Computed values

orthorhombic Gd3Ni4Si2P2 (space group #71) by PBE+U -> enthalpy of formation -0.97 eV per atom
monoclinic ordered Sn0.5Si0.5O2 (space group #4) by optB86b-vdW (remark: doubtful: it includes the strain energy of another functional's geometry) -> enthalpy of formation -2.15 eV per atom
orthorhombic TaZr2MoB8 (space group #47) by PBE (remark: doubtful: it includes the strain energy of another functional's geometry) -> enthalpy of formation -0.75 eV per atom
monoclinic Ta4Co7Ag (space group #12) by PET-OMat-S (machine-learned potential) -> enthalpy of formation -0.05 eV per atom
monoclinic NbAsI (space group #8) by PBE -> enthalpy of formation -0.23 eV per atom
cubic NbRh3 (space group #221) by PET-OMat-S (machine-learned potential) -> enthalpy of formation -0.51 eV per atom
tetragonal PbAl2ZrO6 (space group #123) by SCAN -> enthalpy of formation -2.87 eV per atom
Cd2SbNbAs4 (space group Pmm2) by PBEsol -> enthalpy of formation 0.11 eV per atom
tetragonal Mg5Cu2O7 (space group #139) by PBE -> enthalpy of formation -2.07 eV per atom
tetragonal Li4BiH4 (space group #87) by PET-OMat-S (machine-learned potential) (remark: doubtful: it relaxed to a cell whose proportions differ from the given one's by over 8%) -> enthalpy of formation -0.17 eV per atom
rhombohedral Sb10Te3 (space group #166) by LDA (remark: doubtful: it includes the strain energy of another functional's geometry) -> enthalpy of formation -0.04 eV per atom
Ga2AlAs3 (space group Cm), Cm order with 50% unlike pairs by PBE -> enthalpy of formation -0.39 eV per atom